Calculated properties

| compound | symmetry | case | theory | result | measured |
|---|---|---|---|---|---|
| PbHf(BO3)2 | No. 148 | - | r²SCAN | heat of formation -2.7 eV/atom | - |
| Cu2CdSnSe2S2 | No. 5 | - | r²SCAN+rVV10 | heat of formation -0.5 eV/atom | - |
| BaLu2Se4 | Pnma | - | r²SCAN+rVV10 | mass per unit volume 6.94 g/cm3; energy above the convex hull of competing phases -68 meV atom⁻¹; cohesion energy 5.42 eV/atom | density 6.97 g/cm³ (CaFe2O4 type, X-ray) |
| Na3LaO3 | Pm-3m | - | r²SCAN+rVV10 | modulus of rigidity 44 GPa; tensile modulus 112 GPa | - |
| LiNbO3-type ZnTiO3 | R3c | Sc on Ti's site | r²SCAN, against HSE06's band edges | donor level below the CBM 4.11 eV; EA − EV 0.46 eV; depth of the defect's deepest level from the nearer band edge 0.46 eV | - |
| Rb2TcI4Br2 | I4/mmm | (101) surface | the study of adsorption in HSE06 (starting from r²SCAN+rVV10's structures) | adsorption energy E_ads of CO calculated with the HSE06 hybrid functional -0.09 eV | - |
| Mg5TeS4 | No. 139 | - | TDDFT on the F centre (PBE0, in an embedded cluster) | band-averaged optical absorption energy of the F centre calculated with TD-DFT 3.06 eV; TDDFT transition energy of the lowest F-center sub-band 2.97 eV; energy splitting ΔE of the F center's optical absorption band in TDDFT 0.12 eV | - |
| Ti20Ta4C12N | No. 164 | - | r²SCAN | mean atomic volume 13 A^3/atom | - |
| Zn2SnS4 | No. 121 | - | HSE | computed band gap Eg 2.9 eV | - |
| Sc5TeSe4 | Immm | - | r²SCAN | magnetic moment per atom 0.0 Bohr magnetons per atom | - |
| Mo2BC | Cmcm | (010) surface | RPBE | energy of adsorption of CO (GGA-RPBE) -1.127 eV | - |
| MgHg12Cd11O24 | No. 12 | - | r²SCANh | magnetic moment per atom 0.0 Bohr magnetons per atom | - |
| InGaBi2 | No. 129 | - | r²SCAN+rVV10 | heat of formation 0.0 eV/atom | - |
| La8MgGa7O24 | P-1 | - | GGA-PBEsol | computed band gap Eg 0.0 eV | - |
| LaPt6Ga4 | No. 187 | - | r²SCAN | computed band gap Eg 0.0 eV | - |
| alpha-GeTe | R3m | - | vdW-DF3-opt2 | computed band gap Eg 0.5 eV | optical gap 0.8 eV (crystalline, approximate absorption edge, probably Burstein-shifted above the true gap) |
| CdGa4Sb4S | No. 82 | - | r²SCAN | modulus of rigidity 28 GPa; tensile modulus 71 GPa | - |
| NbAs | No. 109 | - | r²SCAN | mass per unit volume 7.93 g/cm3; energy above the convex hull of competing phases -109 meV atom⁻¹; cohesion energy 5.43 eV/atom; electronic density of states at the Fermi level N(EF) 0.06 per eV per atom | density 7.93 g/cm³ (tetragonal) |
| Fe5Co | Cmmm | - | r²SCAN | mass per unit volume 8.10 g/cm3; energy above the convex hull of competing phases 5 meV atom⁻¹; cohesion energy 4.76 eV/atom; electronic density of states at the Fermi level N(EF) 0.54 per eV per atom | - |
| Cd3ZnSe4 | P-43m | (110) surface | r²SCAN+rVV10 | χ (semilocal DFT) 4.83 eV; semilocal IP 6.00 eV | - |
| A15 Cr | - | isolated Ir impurity | r²SCAN | relaxation volume of Ir on the Cr site 3.4 Å^3 | - |
| BaMg2O3 | No. 71 | - | r²SCAN | ε_STH − ε_VBM 1.48 eV; STH binding energy 0.38 eV; depth of the self-trapped hole level on O 1.48 eV | - |
| Pb16O15Se | No. 8 | - | r²SCAN+rVV10 | mean atomic volume 20 A^3/atom | - |
| Cu3VTe3Se | No. 160 | - | the study of doping limits (r²SCAN, against HSE06's band edges) | n-type pinning energy below the CBM -0.107 eV; Fermi-level limit for hole doping, measured upward from the top of the valence band -0.38 eV | - |